Calculated properties

Within ωB97X-D3(BJ), gaseous OsS2 (name: osmium disulfide) is found to have a zero-point energy of 0.082 eV.